DFT results

Compound & Symmetry & System & Functional & Remark & Result \\
\hline
W2GaC & R-3m & on the lattice of Nb2GaC & SevenNet-0 (machine-learned potential) & - & elastic modulus C$_{44}$ 10.27 GPa; Poisson's ratio (Hill) 0.284; speed of sound (longitudinal, polycrystalline) 2.512 km s⁻¹; isotropic aggregate V$_S$ 1.379 km s⁻¹; Debye temperature from elastic wave velocities 186.3 K \\
C$_{10}$H$_8$Cl$_2$F$_2$N$_2$Pt & P$\bar{1}$, No. 2 & at 0.5 GPa & rVV10 & doubtful & harmonic average of the effective mass of holes over crystal directions 8.427 m0 \\